Task: estimate the r2SCAN meta-GGA result for the metal-to-metal interface of fcc Cu(111) with an interfacial S dose of 12 × 10¹⁴ at/cm² (listed from the bottom up, close-packed rows parallel, the two leads aligned) (remark: an idealized interface).
Answer: average Bader charge of S atoms in the interlayer -0.77 e and closest S-Cu approach 2.22 angstrom